Calculated properties

1. CaSnP2Se6 (space group P-1): DD-r²SCANH with spin-orbit coupling excess of the least direct gap over the band gap by DD-r2SCANH 0.14 eV
2. Yb4Pd7Ge6 (space group Im-3m): r²SCAN density 10.15 g/cm³, energy above competing phases 6 meV/atom, cohesive energy 4.34 eV/atom, states at Fermi level 1.26 per eV per atom